Calculated properties

rev-vdW-DF2 predicts that dissociation of adsorbed W(CH2) into W* and CH2* on W(110) has a W-C separation at the saddle point for the dissociating bond of 3.13 Å, an imaginary frequency of the transition state (magnitude, rigid slab) of 121 cm-1, a net Bader charge of the adsorbate at the transition state of -0.97 e and a zero-point energy contribution to the forward activation barrier of -0.02 eV.